Calculated properties

crystal	case	theory	remark	result
reaction TiI4* + SiCl3* → TiI3* + SiCl3I* on Si-terminated C49-TiSi2(021) (axes a < c < b)	-	rev-vdW-DF2	this method puts whole depositions too far uphill; the surface itself rearranges	ΔE of reaction with adsorbates at infinite separation 0.82 eV
silanol-terminated SiO2(101) in the α-cristobalite structure, α_OH = 4.9 OH/nm² (single silanols only)	reaction O-Hf(NEtMe)3* → O-HfH(NEtMe)2* + MeN=CHMe (β-hydride elimination; following O-H* + Hf(NEtMe)4 → O-Hf(NEtMe)3* + HNEtMe; the grafted Hf is bonded to one O and one OH of the surface), slab model with a 1.63 nm² lateral cell	r2SCAN+rVV10	not checked against measurements	overall reaction energy, products separated 2.30 eV; E_rxn to the isolated products, best site sampled 2.14 eV; energy change of reaction up to the adsorbed products 1.25 eV; energy cost of desorbing the gaseous product from the surface 1.05 eV
a-InGaZnO4	reaction Ga-O + HF → Ga-F + H-O of one molecule with one Ga-O bond, one bond selected for low E_TS, r = 1.84 Å, CN(attacked Ga) = 4 O, CN(leaving O) = 3 Ga, θ(Ga–O–Ga) = 114° and 152° relative to the bond	r2SCAN+rVV10	this method missed its lab check on reaction energies; a learned potential made the glass; other bonds change too; the search is unsure in glasses with a metal; the molecule falls apart with no barrier; the attacked bond doesn't fully break	reaction energy relative to the gas-phase molecule and the pristine glass (negative = exothermic) -0.86 eV
CH2CHC* → CHCHC* + H* on Ru(10-15)	-	RPBE//rev-vdW-DF2	not checked against measurements	ΔE of reaction with adsorbates at infinite separation -0.28 eV
hexagonal wurtzite ZnO(0001) surface hydroxylated with 5.6 bridge-bonded OH per nm²	reaction O-H* + Sn(OMe)4 → O-Sn(OMe)3* + MeOH (first ligand exchange), slab model with a 1.08 nm² lateral cell	HSE06-D3(BJ)//r2SCAN+rVV10	not checked against measurements; the polar slab has an unscreened field	overall reaction energy, from separated reactants to separated products -2.10 eV; ΔE_rxn from the separated reactants to the separated products, at the most favourable site found -2.16 eV; reaction energy to the adsorbed product state, referenced to the separated reactants, before desorption -2.74 eV; energy cost of desorbing the gaseous product from the surface 0.63 eV
SiN(C(CH3)(NCH3))(CH3)* → Me-amd* + Si* on Ir(111)	Me-amd: N,N'-dimethylacetamidinate	optB88-vdW//rev-vdW-DF2	not checked against measurements	ΔE of reaction with adsorbates at infinite separation -0.33 eV
acetylacetonate release SiHOC(CH3)(CHC(CH3)(O))* → acac* + SiH* on mixed Ni/Si-terminated NiSi(111)	acac: acetylacetonate	rev-vdW-DF2	not checked against measurements	ΔE of reaction with adsorbates at infinite separation -0.67 eV
reaction Co(iPr-amd)2* + H* → Co(iPr-amd)* + HiPr-amd* on Co(0001)	HiPr-amd: N,N'-diisopropylacetamidine, iPr-amd: N,N'-diisopropylacetamidinate	r2SCAN+rVV10//rev-vdW-DF2	this method puts whole depositions too far uphill	ΔE of reaction with adsorbates at infinite separation 0.05 eV
the reaction SiI3OH* → SiI2OH* + I* on Si-terminated tetragonal WSi2(112)	-	optB88-vdW//rev-vdW-DF2	not checked against measurements	ΔE of reaction with adsorbates at infinite separation -1.56 eV
reaction cod* + O* → cyclo[CH2CH2CHCHCH2CHCHCH]* + OH* on Rh(111)	cod: 1,5-cyclooctadiene	rev-vdW-DF2	not checked against measurements	ΔE of reaction with adsorbates at infinite separation -0.34 eV
amorphous Al2O3 film surface with an areal OH density of 7.2/nm²	reaction O-H* + MoO2Br2 → O-MoO2Br* + HBr at a full inhibitor layer of acetylacetone (enol) (bound by Hacac + OH* → C5H7O2* + H2O; 3.6 per nm²), less one molecule per cell,, 1.11 nm² of surface per supercell	ωB97M-V//r2SCAN+rVV10	not checked against measurements; one patch of a glass that a learned potential made; the slab has a lower form	ΔE_r for forming the adsorbed products from the non-interacting reactants -0.87 eV; energy of the separated products relative to the separated reactants -0.84 eV
Cu (100) surface, no adsorbates	etch step XeF2(g) → F (on 2 Cu) + XeF (on 2 Cu) (XeF2 breaking its Xe-F bond), periodic surface cell, 1.01 nm² in area	r2SCAN+rVV10	not checked against measurements	reaction energy relative to the separated reactants -2.58 eV